Calculated properties

At the an optimally tuned hybrid (PBE-based, with a spin-orbit correction) level, ordered Ge0.5Si0.5O2 (I-4, #82) shows an offset of the lowest direct gap above the band gap, calculated with the optimally tuned hybrid of 0.05 eV.
According to an optimally tuned hybrid (PBE-based, with a spin-orbit correction), CsTl4AlS4 (I-4, #82) has an offset of the lowest direct gap above the band gap, calculated with the optimally tuned hybrid of 0.15 eV.
At the an optimally tuned hybrid (PBE-based) level, Na2BeSi5O12 (I-4) shows an offset of the lowest direct gap above the band gap, calculated with the optimally tuned hybrid of 0.00 eV, a tuned amount of Fock exchange in the short range of 38.4 % and a spread of the Wannier function used for tuning of 0.88 Å².
According to an optimally tuned hybrid (PBE-based), KLiMg2H6 (P-31m) has an offset of the lowest direct gap above the band gap, calculated with the optimally tuned hybrid of 0.30 eV, a tuned amount of Fock exchange in the short range of 43.7 % and a spread of the Wannier function used for tuning of 3.90 Å².
At the an optimally tuned hybrid (PBE-based, with a spin-orbit correction) level, Be(NH2)Br (C2221, #20) shows an offset of the lowest direct gap above the band gap, calculated with the optimally tuned hybrid of 0.00 eV.
According to an optimally tuned hybrid (PBE-based, with a spin-orbit correction), RbAg2BS3 (Pmmn) has an offset of the lowest direct gap above the band gap, calculated with the optimally tuned hybrid of 0.00 eV.
At the an optimally tuned hybrid (PBE-based, with a spin-orbit correction) level, LiGaO2 (Pna21) shows an offset of the lowest direct gap above the band gap, calculated with the optimally tuned hybrid of 0.00 eV.
According to an optimally tuned hybrid (PBE-based, with a spin-orbit correction), Li2Al2SeSCl4 (C2, #5) has an offset of the lowest direct gap above the band gap, calculated with the optimally tuned hybrid of 0.20 eV.